| Formula | Symmetry | System | Theory | Remark | Theoretical band gap [eV] | expt. |
|---|---|---|---|---|---|---|
| ScNaCs2Cl6 double perovskite | Fm-3m | (001)-plane biaxial strain: +2% | DD-r2SCANH | - | 7.74 | - |
| TiNiSb2O8 | Cmmm | - | HSE06 | - | 3.09 | - |
| VCsCl6 | F-43m | - | HISS | - | 2.64 | - |
| AlB2-type MnB2 | P6/mmm | - | TPSS | not the ground state | 0.00 | band gap = 0 eV (a metal, no gap) |
| Pt3Te2 | R32 | +1.5% (11-20) biaxial strain, out-of-plane dimension fixed | GGA-PBEsol | - | 0.00 | - |
| CuPd6 | C2/m | - | PBEsol+DMFT | - | 0.00 | - |
| SbOCl | P4/nmm | on the lattice of SbOBr | mTASK | - | 2.96 | - |
| Rb3K2CuAsP | R-3m | R-3m order with 0% unlike pairs | DD-r2SCANH | - | 2.03 | - |
| TiPtGe | P21/m | on the lattice of VPtGe | GGA-PBEsol | - | 0.00 | - |
| Mg2GeS4 | P-3m1 | using the Mg2SiS4 cell parameters | HSE06 | - | 2.86 | - |
| diaboleite (H4Pb2CuO4Cl2) | - | - | GW (G0W0 from r2SCAN) | - | 3.23 | - |
| Ni2UP2O10 | P-1 | - | PBEsol+SOC | - | 0.57 | - |
| AgPt4Sr2Sb3 | P-4m2 | -4.5% [001] uniaxial strain | HSE06 | - | 0.00 | - |
| RbKNaSb | P63mc | - | HSE06 | - | 0.85 | - |
| BiCuCa | P63mc | - | GGA-PBEsol | - | 0.00 | - |
| Au15Pt | P-6m2 | - | LAK | - | 0.00 | - |